{"formula": "betaII-lithium iron silicate", "case": "temperature: 300", "xc": "Boltzmann equation in r²SCAN+U", "remark": "without scattering by spins", "mean lattice thermal conductivity at 300 K by the Boltzmann equation in r2SCAN+U [W/(m K)]": 10.04, "lattice thermal conductivity in its worst direction at 300 K by the Boltzmann equation in r2SCAN+U [W/(m K)]": 7.12, "ratio of the best direction's lattice thermal conductivity to the worst's at 300 K by the Boltzmann equation in r2SCAN+U": 1.99}
{"formula": "elpasolite K₂NaScF₆", "sg": "#225", "xc": "G₀W₀@r²SCAN", "computed least direct gap by G0W0, before the exciton [eV]": 11.63}